{"formula": "orthorhombic Na2FeC5N6H4O3", "sg": "Pnnm", "case": "-2% biaxial strain parallel to (001)", "xc": "DFT-r2SCAN", "remark": "doubtful", "hole mass (harmonic mean over directions) [m_e]": 5.658}
{"formula": "La2VAlO6", "sg": "P4/mmm", "xc": "MACE-MPA-0 (machine-learned potential)", "remark": "without LO-TO splitting", "highest zone-center phonon [cm⁻¹]": 684}
{"formula": "rhombohedral bismuth nickel oxide", "sg": "R3m", "xc": "DFT-PBEsol", "magnetic moment [μB per atom]": 0.0}
{"formula": "orthorhombic In3GaAs2Sb2", "sg": "Amm2", "case": "-2% biaxial strain parallel to (010)", "xc": "AM05", "theoretical band gap [eV]": 0.0}
{"formula": "vanadium(III) oxide chloride", "case": "isolated sheet, biaxial in-plane strain ε = +2.4%", "xc": "DFT-HSE06", "theoretical band gap [eV]": 2.5}
{"formula": "wurtzite copper(I) hydride", "xc": "DFT (LDA)", "electron effective mass [electron masses]": 0.44}
{"formula": "tetragonal tantalum monosulfide", "sg": "I41md", "xc": "DFT-PBEsol", "density of states within about 0.2 eV of the Fermi level [states/eV per atom]": 0.482, "mean Fermi velocity [10⁵ m/s]": 5.242, "shear modulus (Hill average) [GPa]": 104.2, "Young's modulus (Hill average) [GPa]": 269.5, "elastic constant C11 [GPa]": 355.1, "elastic constant C12 [GPa]": 169.5}
{"formula": "CaHfNb2O8", "sg": "I-4m2", "xc": "DFT-PBEsol", "electron effective mass [electron masses]": 0.80}